First-principles data

Compound & Space group & System & Functional & Beryllium–carbon separation (3 closest C atoms neighbouring Be or its initial position) [Å] & k$_{stretch}$(Be–C) for the 3 nearest C neighbouring Be or its starting site [eV/Å²] & Beryllium–silicon separation (3 closest Si atoms neighbouring Be or its initial position) [Å] & k$_{stretch}$(Be–Si) for the 3 nearest Si neighbouring Be or its starting site [eV/Å²] & Distance r(Be–Si) to the 4th–6th closest Si (counting the neighbours of Be and those of its starting position) [Å] & Be–Si bond-stretching force constant (4th to 6th closest Si atoms among the neighbours of Be and of its original site) [eV/Å²] \\
\hline
3C-SiC & F-43m & Be on C's site, charge +4, Be relaxed off the site, like an interstitial beside a vacancy & DFT (r2SCAN) & 1.83 & 4.5 & 2.32 & 4.8 & 2.33 & 3.4 \\